First-principles data

[RPBE on rescaled PBEsol geometries] TiN (space group Fm-3m), (113) surface, unreconstructed, vicinal to Ti-ended (111), lowest-energy edge termination in PBEsol at midway chemical potentials, whose least coordinated atom is N with 3 neighbours, with 1.3 more N atoms per period than the crystal and its terraces would have (remark: not checked against measurements): work function = 4.34 eV [lab value: TiN (Fm-3m): work function 4.6 eV]
[r²SCAN] TaN (tantalum nitride) (space group P-6m2), (10-10) cleavage through a layer of substitutional Cr on Ta sites, WC-type structure, 2.95 Cr per nm² or 1 per 4 primitive cells of the plane, neutral cell, cut between atomic planes 1.70 Å apart, with N outermost on one side and Ta on the other, with Cr on the relaxed surface after cleaving (remark: r2SCAN probably overstates the clean faces' magnetism; the clean faces are a reconstruction, which may need heat to form): work function (of the face with Cr, on the side cut with Ta outermost) = 3.94 eV